| Crystal | Symmetry | Case | Theory | Remark | Result |
|---|---|---|---|---|---|
| Cu₂MgGeSe₄ | No. 121 | - | r2SCAN+rVV10 | - | lattice thermal conductivity along the most conductive direction at 300 K (BTE, r2SCAN) 5.06 W/(m·K) |
| ZnGaAsS | No. 160 | - | r2SCAN | - | lattice thermal conductivity along the most conductive direction at 300 K (BTE, r2SCAN) 20.41 W/(m·K) |
| Sr₂InTaO₆ | No. 14 | temperature: 300 | r2SCAN | - | lattice thermal conductivity along the most conductive direction at 300 K (BTE, r2SCAN) 4.16 W/(m·K); isotope-pure κph at T = 300 K, averaged over directions (BTE, r2SCAN) 4.03 W/(m·K); four-phonon scattering rate of heat-carrying phonons normalized to their total rate at 300 K (Boltzmann equation, r2SCAN functional) 9.0 %; r2SCAN BTE mean free path Λ50 at 50% thermal conductivity accumulation at 300 K 24.5 nm; lattice thermal conductivity κa at 300 K from r2SCAN BTE calculations 3.98 W/(m·K); component of the lattice thermal conductivity tensor along b at 300 K (DFT-r2SCAN, BTE) 3.93 W/(m·K) |
| MgGeAs₂ | No. 122 | - | r2SCAN | - | lattice thermal conductivity along the most conductive direction at 300 K (BTE, r2SCAN) 17.08 W/(m·K); isotope-pure κph at T = 300 K, averaged over directions (BTE, r2SCAN) 16.21 W/(m·K); four-phonon scattering rate of heat-carrying phonons normalized to their total rate at 300 K (Boltzmann equation, r2SCAN functional) 9.6 %; r2SCAN BTE mean free path Λ50 at 50% thermal conductivity accumulation at 300 K 169.4 nm; lattice thermal conductivity κa at 300 K from r2SCAN BTE calculations 15.24 W/(m·K); component of the lattice thermal conductivity tensor along b at 300 K (DFT-r2SCAN, BTE) 15.24 W/(m·K) |
| CaAlSiH | No. 156 | - | r2SCAN | - | lattice thermal conductivity along the most conductive direction at 300 K (BTE, r2SCAN) 9.30 W/(m·K) |
| Cs₂ZnZrSe₄ | No. 70 | - | r2SCAN+rVV10 | - | lattice thermal conductivity along the most conductive direction at 300 K (BTE, r2SCAN) 1.40 W/(m·K) |
| HgIn₄Te₃ | No. 121 | temperature: 300 | r2SCAN+rVV10 | without scattering by electrons; metallic, and in good metals electrons carry most of the heat; the lattice part leaves out scattering by electrons, so may be too high | lattice thermal conductivity along the most conductive direction at 300 K (BTE, r2SCAN) 0.41 W/(m·K); isotope-pure κph at T = 300 K, averaged over directions (BTE, r2SCAN) 0.39 W/(m·K); lattice thermal conductivity κa at 300 K from r2SCAN BTE calculations 0.41 W/(m·K); component of the lattice thermal conductivity tensor along b at 300 K (DFT-r2SCAN, BTE) 0.41 W/(m·K); κL along c at 300 K (r2SCAN-BTE) 0.35 W/(m·K) |
| open-framework Si (Si24) | Cmcm | - | r2SCAN | - | lattice thermal conductivity along the most conductive direction at 300 K (BTE, r2SCAN) 93.03 W/(m·K) |
| Na3OI | Pm-3m | - | r2SCAN | - | lattice thermal conductivity along the most conductive direction at 300 K (BTE, r2SCAN) 2.33 W/(m·K) |
| K₂HgSnSe₄ | No. 121 | - | r2SCAN | - | lattice thermal conductivity along the most conductive direction at 300 K (BTE, r2SCAN) 1.16 W/(m·K) |
| Mg2CdTe3 | Cc | temperature: 300, grain: 20 | r2SCAN+rVV10 | - | lattice thermal conductivity along the most conductive direction at 300 K (BTE, r2SCAN) 4.78 W/(m·K); isotope-pure κph at T = 300 K, averaged over directions (BTE, r2SCAN) 4.61 W/(m·K); four-phonon scattering rate of heat-carrying phonons normalized to their total rate at 300 K (Boltzmann equation, r2SCAN functional) 17.8 %; r2SCAN BTE mean free path Λ50 at 50% thermal conductivity accumulation at 300 K 162.7 nm; lattice thermal conductivity κa at 300 K from r2SCAN BTE calculations 4.63 W/(m·K); component of the lattice thermal conductivity tensor along b at 300 K (DFT-r2SCAN, BTE) 4.29 W/(m·K) |
| CdGaAsS | No. 160 | - | r2SCAN | - | lattice thermal conductivity along the most conductive direction at 300 K (BTE, r2SCAN) 14.70 W/(m·K); increase in κL from natural abundance to isotopically pure at 300 K in r2SCAN 3.4 % |
| ordered BeTe₀.₇₅Se₀.₂₅ | No. 115 | - | r2SCAN+rVV10 | - | lattice thermal conductivity along the most conductive direction at 300 K (BTE, r2SCAN) 46.95 W/(m·K) |
| Ba4VN4 | P-1 | - | r2SCAN+rVV10 | - | lattice thermal conductivity along the most conductive direction at 300 K (BTE, r2SCAN) 1.52 W/(m·K) |
| GaSiO₃ | No. 1 | temperature: 300 | r2SCAN | - | lattice thermal conductivity along the most conductive direction at 300 K (BTE, r2SCAN) 1.48 W/(m·K); isotope-pure κph at T = 300 K, averaged over directions (BTE, r2SCAN) 1.06 W/(m·K); four-phonon scattering rate of heat-carrying phonons normalized to their total rate at 300 K (Boltzmann equation, r2SCAN functional) 32.4 %; r2SCAN BTE mean free path Λ50 at 50% thermal conductivity accumulation at 300 K 1.3 nm; lattice thermal conductivity κa at 300 K from r2SCAN BTE calculations 0.74 W/(m·K); component of the lattice thermal conductivity tensor along b at 300 K (DFT-r2SCAN, BTE) 1.48 W/(m·K) |
| ordered Ba₀.₂₅Sr₀.₇₅O | No. 65 | - | r2SCAN | - | lattice thermal conductivity along the most conductive direction at 300 K (BTE, r2SCAN) 4.82 W/(m·K) |